Simulation summary

* a-In–Ga–Zn–O with cation ratio In:Ga:Zn = 1:3:2, O vacancy with one H 4.2 Å away (charge 0; as H on metal; the missing O was bonded to 2 In and 1 Ga; the metals nearest to the vacant site are Ga at 1.9 Å, Zn at 1.9 Å, Zn at 2.3 Å, In at 3.1 Å and Ga at 3.8 Å): HSE06 (remark: not checked against measurements; a learned potential made the glass; a separate and much higher structure than the next lower charge's) energy of charge state q minus the mean energy of states q−1 and q+1 (q is never stable when positive) 2.37 eV
* amorphous Ga-Zn oxide (Ga:Zn = 1:5), interstitial H (charge 0; as H on metal; nearest metals Zn at 1.8 Å, Zn at 1.8 Å, Zn at 2.7 Å, Zn at 2.9 Å and Zn at 2.9 Å): HSE06 (remark: not checked against measurements; a learned potential made the glass) energy above the mean of the adjacent charge states, positive if this form is never stable, only the hydride counted at -1 1.94 eV